{"compound": "(11-20)-oriented rhombohedral Zn3La2Mg3 surface", "space_group": "R3m, No. 160", "system": "12.5 Å film", "method": "DFT-PBEsol", "surface energy γ [J/m²]": 0.99}
{"compound": "(110)-oriented cubic Zn2AgSc surface", "space_group": "Fm-3m, No. 225", "system": "18.0 Å film", "method": "DFT-PBEsol", "surface energy γ [J/m²]": 1.36}